According to r²SCAN, Na2P2S6 (P21/m) has a distance to the convex hull of 0.0 meV atom⁻¹, an atomisation energy per atom of 3.36 eV atom⁻¹ and a theoretical density of 2.07 g/cm3.

At the r2SCAN and r2SCAN+rVV10 level, trigonal F2O6S2Zn (#147) shows an ε_∞ of 2.33, a vibrational part of the static dielectric constant of 2.33, a refractive index (RI) of 1.53, a birefringence of 0.069, an electronic zero-frequency reflectivity R(0) of 0.044 and an α_e of 10.4 Å³ per formula unit.

According to r²SCAN, YbGa2 (P63/mmc) has a percent change in lattice parameter a per 1% change in volume of 0.24 and a percentage lattice strain Δc/c at 1% volume dilatation of 0.53.

At the HSE level, triclinic AsBiMgO5 (#2) shows an ε_∞ of 3.68, a refractive index (RI) of 1.92, a birefringence of 0.143, an electronic zero-frequency reflectivity R(0) of 0.099 and an α_e of 11.9 Å³ per formula unit.

At the HSE06 with spin–orbit coupling level, monoclinic GeIr2Se5 (#10) shows a ratio of electrical conductivity to relaxation time at 900 K without doping of 0.0030 ×10¹⁸ per Ω m s.

At the r²SCAN level, cubic AlGa3N4 (#215) shows a Fröhlich effective mass for holes of 1.3 m0 and a Fröhlich effective mass for electrons of 0.23 m0.

According to HSE06 with spin–orbit coupling, monoclinic AsGePZn (#9) has an undoped thermopower at 900 K with ∇T along the direction of best electrical conduction of -215 μV K⁻¹, an undoped Seebeck coefficient along the second-best conducting direction at 900 K of -239 μV K⁻¹ and a 900 K undoped thermopower along the axis of third-highest σ of -243 μV K⁻¹.

At the r²SCAN level, orthorhombic B4H16NaSc (#63) (remark: has imaginary modes; without LO-TO splitting) shows a top zone-centre optical mode of 2594 1/cm.